Simulation summary

hexagonal SnTiHf (P-62m, hexagonal) by r2SCAN => 5p-projected electron count per Sn site in the occupied bands 3.2, Sn 5p-band center vs. EF (occupied states) -2.91 eV
monoclinic AgPt4Pd2 (C2/m, monoclinic) by r2SCAN => CIELAB lightness 89, a* 0.00, CIE b* 4, C*ab 4
monoclinic Ni3P3O11 (P21/c, monoclinic) by r²SCAN+U shifted to the HSE06 gap => calculated absorption onset relative to the band gap 0.00 eV, direct absorption edge (α = 10 μm⁻¹) 1.09 eV, α_dir(589 nm) 9.3 per μm, ideal solar cell efficiency for a 0.5 μm thick absorber with direct absorption only 31.5 %
YScPd6 (P4/mmm) by r2SCAN => Y 4d PDOS at EF (states/eV/Y atom) 0.37, Sc 3d PDOS at EF (states/eV/Sc atom) 0.33, Pd 4d PDOS at EF (states/eV/Pd atom) 0.35